We ran PET-OMat-S (machine-learned potential) on the (11-20) surface of ordered Ga0.5Al0.5As (P3m1) (film thickness 10.0 Å) and found that its γ_surf is 0.6 J/m^2.

We ran HSE06@PBE on the P_{O} defect (site 6 of 6) in ordered In0.5Ga1.5O3 (Cm) (site fraction 1/18) and found that its theoretical largest energy gap near the Fermi level is 1.849 eV, its theoretical HOMO-LUMO gap is 1.849 eV, its total spin moment per cell is 1 μ_B and its max. atomic spin moment ms is 0.289 μ_B. In the lab, In0.5Ga1.5O3 (alloy) shows a band gap of 4.55 eV (PLD film).

We ran GGA-PBE on a (111) slab of cobalt (approximately 8 Å thick) and found that its magnetization M is 1.7 μB/atom.

When the (110) surface of zinc-blende ZnS (F-43m) (film thickness 15.4 Å) is calculated with GGA-PBE, the nearest-neighbor distance averaged over all atoms is 2.323 Å, the film thickness t from the outermost nuclear positions is 13.75 Å and the smallest interatomic separation is 2.275 Å.